Crystal, Space group, Method, Result
La4SiTe3, P2/c, r2SCAN+rVV10, shear modulus 31.2 GPa; Young's modulus 79.6 GPa; Poisson ratio 0.27; density 6.06 g/cm³; hydrostatic bulk modulus 58.6 GPa; universal anisotropy index 2.1
potassium copper palladium fluoride (K₂Cu₃PdF₁₂), C2, r2SCAN+U, volume 15.4 Å³/atom
double perovskite Ba₂LuOsO₆, -, r2SCAN, mean spins with what they induce (Os) 2.85 μB
Li2CuRhF8, Cmmm, r2SCAN+U, formation energy -2.28 eV/atom